Computed values

Task: estimate the PET-MAD-S 1.6 (machine-learned potential) result for Ba2Cd3Ge (R-3m, #166) (remark: without LO-TO splitting).
Answer: highest phonon wavenumber at q = 0 (without LO–TO splitting) 140 cm^-1

Task: estimate the PBEsol+DMFT result for Ta2Nb (I4/mmm).
Answer: maximum PM-phase persistent d-shell moment 0.125 μB, max. instantaneous d moment 1.733 μB and mass enhancement m*/m 1.039

Q: What does DFT-HSE06 give for Be2Cd2STe3 (Pmm2)?
A: The V/N is 25.9 Å^3/atom.

Q: What does r²SCANh give for ordered LiIn0.5Ga0.5Te2 (I-4, #82) (at 8 GPa)?
A: The calculated bandgap is 2.45 eV.

Q: What does DFT-HSE06 give for AlCo2Cu (Fm-3m, #225) (remark: doubtful)?
A: The V/N is 13.0 Å^3/atom.

Q: What does HISS give for YCoAl2 (Cmcm)?
A: The calculated bandgap is 0.00 eV.

Task: estimate the Hartree-Fock result for AlGaSe4Sr (P4/nbm, #125).
Answer: bulk elastic modulus 28 GPa

Q: What does DFT-PBEsol give for ordered Hf3Mo0.5W0.5Co2 (I4/mmm, #139)?
A: The ΔE_f is -0.24 eV atom⁻¹.

Q: What does HSE06+D3(BJ) give for rhombohedral antimony(III) telluride (+1.6% uniaxial strain along [1-100], other dimensions held) (remark: doubtful: the gap is so narrow that the bands may be crossed or inverted)?
A: The calculated lowest direct bandgap is 0.128 eV.

Q: What does r²SCAN+D3(BJ)-ATM give for Al2MoO9Sr3 (P-3m1, #164)?
A: The average ε_∞ is 4.603 and the orientationally averaged refractive index in the long-wavelength limit is 2.145.

Task: estimate the HSE12s result for CuNbNiRu (P-1, #2).
Answer: V/N 13.1 Å^3/atom

Q: What does DFT-r2SCAN give for ordered Nb4CuAl0.5In0.5 (P422, #89)?
A: The V/N is 17.3 Å^3/atom.

Q: What does HISS give for NaAgHgSiTe4 (I-4) (remark: without LO-TO splitting)?
A: The highest phonon wavenumber at q = 0 (without LO–TO splitting) is 371 cm^-1.

Task: estimate the SevenNet-l3i5 (machine-learned potential) result for Al2Bi3Ga3Sb2 (C2, #5) (remark: without LO-TO splitting).
Answer: highest phonon wavenumber at q = 0 (without LO–TO splitting) 228 cm^-1

Task: estimate the DFT-HSE06 result for Cs2VI3F (Immm) (+2% uniaxial strain along [010]).
Answer: net magnetic moment μ 0.43 μ_B/atom

Task: estimate the DFT-HSE06 result for La2Mn2O3Te2 (I4/mmm, #139) (-0.8% biaxial strain in the (100) plane) (remark: doubtful: the result may have an error that comes from the set-up or the analysis).
Answer: maximum local spin moment 4.237 μB

Task: estimate the DFT-r2SCAN result for CaF6NaY (P3, #143) (remark: without LO-TO splitting).
Answer: highest phonon wavenumber at q = 0 (without LO–TO splitting) 433 cm^-1

Q: What does DFT-PBEsol give for Co2Mo (Cmcm, #63) (remark: without LO-TO splitting)?
A: The highest phonon wavenumber at q = 0 (without LO–TO splitting) is 294 cm^-1.

Task: estimate the DFT-r2SCAN result for AlBN2 (P3m1, #156) (at 2.5 GPa).
Answer: V/N 8.1 Å^3/atom

Task: estimate the PET-OMat-S (machine-learned potential) result for Ta4Cr (I4/m) (remark: without LO-TO splitting).
Answer: highest phonon wavenumber at q = 0 (without LO–TO splitting) 206 cm^-1

Task: estimate the AM05 result for AgAu3Cs4 (Pmm2, #25).
Answer: ΔE_f -0.17 eV atom⁻¹

Task: estimate the DFT-r2SCAN result for Ge2HfTi2V (P-4m2, #115).
Answer: V/N 16.6 Å^3/atom

Task: estimate the DFT-r2SCAN result for In2MgPt3 (P-3m1, #164).
Answer: ρ_0λ along c 8.871 10⁻¹⁶ Ω m²

Q: What does WC give for BiCInOY6 (F-43m, #216)?
A: The calculated bandgap is 0.00 eV.

Q: What does DFT-PBEsol give for diiron silicide (Fe2Si) (P-3m1, #164) (-0.5% biaxial strain in the (0001) plane)?
A: The a-axis lattice constant is 3.864 Å, the unit cell dimension c is 4.791 Å, the density ρ is 7.494 g/cm^3, the mean nearest-neighbour (NN) spacing is 2.352 Å, the shortest Fe–X distance (X in the first shell) is 2.334 Å and the first-shell Fe bond distance (max.) is 2.407 Å.
Experimentally, unstrained Fe2Si (hexagonal, P-3m1) has a = 4.05, c = 5.09 Å. Experimentally, unstrained Fe2Si (phase not stated) has a density of 7 g/cm³.

Q: What does DFT-PBEsol give for H4La4S2SeTe (C2/m, #12)?
A: The ΔE_f is -1.54 eV atom⁻¹.

Task: estimate the PBEsol+SOC result for O4Ti3 (I4/mmm, #139).
Answer: electronic density of states near the Fermi level (within about 0.2 eV) 0.320 states/eV per atom

Task: estimate the PBEsol+D3 result for KLi2Sb (R-3m, #166) (remark: doubtful: it includes the strain energy of another functional's geometry).
Answer: ΔE_f -0.56 eV atom⁻¹

Task: estimate the DFT-r2SCAN result for O6ScTaZr (P4_2nm, #102).
Answer: V/N 12.2 Å^3/atom

Q: What does vdW-DF-cx give for Ca2Au2AsP (P3m1)?
A: The V/N is 21.2 Å^3/atom.

Task: estimate the DFT-PBEsol result for H2RbSi (C2, #5).
Answer: calculated bandgap 2.15 eV

Task: estimate the DFT-HSE06 result for AgPd2Sn (P4mm).
Answer: electronic density of states near the Fermi level (within about 0.2 eV) 0.355 states/eV per atom